YCo3B2 (space group P6/mmm), no spin by r2SCAN => theoretical band-gap energy 0.00 eV [measured: YCo3B2 (P6/mmm): band gap 0 eV (a metal, no gap)]
Hf6NiBi2 (space group P-62m) by r2SCAN => magnetization M 0.00 μB per atom
CoFeB2 (space group Pmn21) by r2SCAN => calculated density 7.23 g/cm^3, E_compound − E_competing phases 34 meV per atom, crystal binding energy relative to isolated atoms 5.69 eV atom⁻¹, DOS at the Fermi level 0.45 per eV per atom
CuAg2PO4 (space group P1) by r2SCAN => magnetization M 0.00 μB per atom
AlFe3Na4O8 (space group P1) by HSE06 => theoretical band-gap energy 4.75 eV
Fe3Yb2O7 (space group P63/mmc) by r2SCAN => maximum on-site magnetic moment 3.71 μB, μ_0M 0.00 T, abs(P(E_F)) 0.00 %, FM stabilisation energy against the most favourable competing order -62 meV per magnetic atom
calcite-type vanadium(III) borate by HSE06 => theoretical smallest direct gap 2.90 eV, calculated density 4.08 g/cm^3, E_compound − E_competing phases -32 meV per atom
Na2NiVF7 (space group Imma) by r2SCAN+U => heat of formation -2.91 eV atom⁻¹
Rh3Mg2Si(20-25) (space group R-3m) by r2SCAN => WF 4.03 eV
Bi2Te3O10 (space group C2/c) by G0W0 from r2SCAN => minimum direct gap from r²SCAN-based G₀W₀ 5.04 eV, lowest direct bandgap relative to the fundamental bandgap (one-shot GW from r2SCAN) 0.06 eV
Ta2WRe (space group Fm-3m), (111) surface by r2SCAN => E_surf 3.74 J/m^2
MnCd2Te3(11-20) (space group P3m1) by r2SCAN+rVV10 => ionization potential (IP) 5.61 eV
L10 platinum manganese(102) by r2SCAN => WF 4.11 eV
Rb2CN2 (rubidium cyanamide) (space group C2/m) by HSE06 => theoretical smallest direct gap 4.17 eV, theoretical energy gap including spin-orbit interaction 4.17 eV
IrSbTe (space group P213) by HSE06+D3 => theoretical band-gap energy 1.13 eV
Pb2SiSe4 (space group P21/c), (11-1) surface by r2SCAN+rVV10 (remark: perhaps lowered by a distortion) => E_surf 0.36 J/m^2